At the r²SCAN+rVV10 level, a shorted capacitor of polar (Pca21) Hf0.5Zr0.5O2 (001) between Ta-ended TaN(111) electrodes (8 cation planes thick, ordered alloy, rock-salt TaN strained to fit the film, abrupt single-domain model, polarization counted from cubic fluorite, with 1/2 O removed and 1/2 F added for each outermost cation at its top interface, polarized toward the top interface, at the interface that the polarization points away from) (remark: not checked against measurements; an electrode reconstructed) shows an areal number density of film O to electrode Ta contacts of 22.7 per nm², a length of the shortest contact between oxygen in the film and tantalum in the electrode of 2.10 Å, a mean contact distance between the film's oxygen and the electrode's tantalum atoms of 2.19 Å, an areal number density of film Hf to electrode Ta contacts of 13.9 per nm², a length of the shortest contact between hafnium in the film and tantalum in the electrode of 2.94 Å and a mean contact distance between the film's hafnium and the electrode's tantalum atoms of 3.55 Å.